DFT results

1. the reaction CH3OH* → CH2OH* + H* on Rh(211) precovered with 1.7 hfac per nm², 1.78 nm² cell, hfac: hexafluoroacetylacetonate: rev-vdW-DF2 (remark: this method missed its lab check on clean surfaces' barriers; the layer has a lower arrangement that the search missed; the layer rearranges into a higher form than its reference, and a lower one may exist; the search may have missed a lower arrangement of the layer; any barrier to entering the layer is left out) apparent activation barrier, referenced to the gas-phase reactant -0.65 eV
2. reaction MoHCp(CO)3* → MoH(cyclo[CCHCHCHCH])(CO)3* + H* on Mo(110) precovered with 11.4 O per nm², surface cell area 1.75 nm²: RPBE//rev-vdW-DF2 (remark: the layer has a lower arrangement that the search missed; the barrier may be far too high, as the path may not begin at the reactant's lowest pose) apparent activation barrier, referenced to the gas-phase reactant 2.18 eV
3. reaction Ir(CH2CHCHCH2)(Cp)* → Ir(Cp)* + CH2CHCHCH2* on Ir(211) precovered with 7.7 CO per nm², surface cell area 1.82 nm²: RPBE//rev-vdW-DF2 (remark: the saddle has no imaginary mode on a rigid slab) apparent activation barrier, referenced to the gas-phase reactant 1.01 eV, ΔΔE_TS (covered − clean, each vs. gas phase) 2.71 eV
4. HCOOH(ads) → CHOH(ads) + O(ads) on Ru(10-15) with 2.2 nm⁻² of preadsorbed trimethylenemethane, 1.35 nm² cell, tmm: trimethylenemethane: optB88-vdW//rev-vdW-DF2 (remark: the same calculation in rev-vdW-DF2 missed its lab check on clean surfaces' barriers; the layer has a lower arrangement that the search missed; counts from the reactant's rearranged layer; the search may have missed a lower arrangement of the layer; any barrier to entering the layer is left out) apparent activation barrier, referenced to the gas-phase reactant -0.55 eV
5. the reaction CO2* → CO* + O* on Ni/Si-terminated NiSi(111) precovered with 8.6 CO per nm², 1.16 nm² cell: rev-vdW-DF2 (remark: this method missed its lab check on clean surfaces' barriers; any barrier to entering the layer is left out) apparent activation barrier, referenced to the gas-phase reactant 0.01 eV
6. dissociation of adsorbed SiCl3I into adsorbed SiCl2I and Cl on Si/Ti-terminated C54 TiSi2(131) (a < b < c setting): r²SCAN+rVV10//rev-vdW-DF2 (remark: the same calculation in rev-vdW-DF2 missed its lab check; it probably has a faster way to split; further bonds break past the saddle) apparent activation barrier, referenced to the gas-phase reactant -1.99 eV
7. the reaction Co(CO)3(NO)* → Co(CO)2(NO)* + CO* on Si-terminated CoSi2(111) precovered with 2.7 N(CH3)2 per nm², 1.12 nm² cell: rev-vdW-DF2 (remark: this method missed its lab check on clean surfaces' barriers; any barrier to entering the layer is left out; DFT didn't follow the whole path) apparent activation barrier, referenced to the gas-phase reactant -0.09 eV
8. reaction Cu(dmap)2* → Cu(dmap)* + dmap* on Al-terminated θ-CuAl2(001) precovered with 16.4 H per nm², 1.83 nm² cell, dmap: 1-dimethylamino-2-propoxide: RPBE//rev-vdW-DF2 (remark: the surface itself rearranges; the layer rearranges into a higher form than its reference, and a lower one may exist; may include a further rebuilding of the surface; the top lies below the separated reactants or products) apparent activation barrier, referenced to the gas-phase reactant -0.85 eV